Simulation summary

At the r2SCAN on r2SCAN+rVV10 geometries level, an isolated slab with 8 metal-atom layers built from bulk P42/nmc Hf0.5Zr0.5O2 in the (112) orientation (indexed with a = 3.6 Å, b = 3.6 Å, c = 5.2 Å, Hf and Zr on alternating planes, each surface with 1 added O in peroxide form per 37 Å²) (remark: not checked against measurements) shows a specific surface energy (mean of both faces, relative to the crystal and free O2 at 0 K) of 1.49 J/m², an E_form from bulk monoclinic P21/c and free molecular O2 at 0 K of 540.6 meV per cation, a ΔE_bulk of the parent phase relative to the m-phase (P21/c) of 114.1 meV per cation and an abs. face-to-face vacuum-level offset of 0.00 eV. At the LDA on r2SCAN+rVV10 geometries level, a suspended 8-cation-layer-thick TiO2 membrane cut parallel to the (100) plane of anatase (I41/amd) (2×1 slab, coverage of 4 H2O per 72 Å² on each face) (remark: the same calculation in r2SCAN+rVV10 missed its lab check) shows a specific surface energy (mean of both faces, relative to the crystal and free H2O at 0 K) of -0.25 J/m² and an E_ads per H2O on the clean slab (negative if exothermic) of -1.299 eV. According to PBEsol on r2SCAN+rVV10 geometries, a free-standing (101) film of 12 cation layers cut from polar orthorhombic (Pca21) HfO2 (polar axis c, with 1 × (F⁻ added on the positive face and O replaced by F on the negative face) per 36 Å² cell) (remark: not checked against measurements) has a specific surface energy (mean of both faces, relative to the crystal and free HF and H2O at 0 K) of 1.07 J/m², a formation energy relative to bulk monoclinic P21/c and gas-phase HF and H2O at 0 K of 262.1 meV per cation, a ΔE_bulk of the parent phase relative to the m-phase (P21/c) of 60.0 meV per cation, an E(modified film + released H2O) − E(bare film + consumed HF), per pair of charges added to the faces of -4.735 eV and a vacuum-level shift on going from the negatively to the positively polarised face of -0.41 eV. According to r2SCAN on r2SCAN+rVV10 geometries, an unsupported (010) nanosheet comprising 5 cationic layers of orthorhombic Pca21-ZrO2 (bare slab, polar direction along c) (remark: not checked against measurements; it may have no barrier to the lower form; only metastable) has a specific surface energy (mean of both faces) of 1.93 J/m², an energy difference E − Em (m: bulk monoclinic P21/c phase) of 696.0 meV per cation and an abs. face-to-face vacuum-level offset of 0.05 eV. According to LDA on r2SCAN+rVV10 geometries, an unsupported (001) nanosheet of 5 cation layers taken from the Pbcn polymorph of SnO2 (isostructural with α-PbO2) (orientation given in the axes of a 4.7 × 5.7 × 5.2 Å cell, both faces clean) (remark: not checked against measurements) has a specific surface energy (mean of both faces) of 1.78 J/m², a total energy minus that of the bulk rutile (P42/mnm) phase of 636.9 meV per cation, an energy of the parent bulk crystal relative to bulk rutile (P42/mnm) of 36.8 meV per cation and an abs. face-to-face vacuum-level offset of 0.00 eV. According to r2SCAN on r2SCAN+rVV10 geometries, the 2-cation-layer CeO2(111) slab (fluorite, Fm-3m) in vacuum (pristine surface) (remark: not checked against measurements) has a specific surface energy (mean of both faces) of 0.84 J/m², an energy relative to the bulk cubic (fluorite, Fm-3m) phase of 668.2 meV per cation and an abs. face-to-face vacuum-level offset of 0.00 eV. According to LDA on r2SCAN+rVV10 geometries, a free-standing (10-10) film of 6 cation layers cut from wurtzite (P63mc) ZnO (2×1 cell, with 5 H2O taken up on each face per 34 Å² cell) (remark: the same calculation in r2SCAN+rVV10 missed its lab check) has a specific surface energy (mean of both faces, relative to the crystal and free H2O at 0 K) of -1.99 J/m² and an E_ads per H2O on the clean slab (negative if exothermic) of -1.310 eV.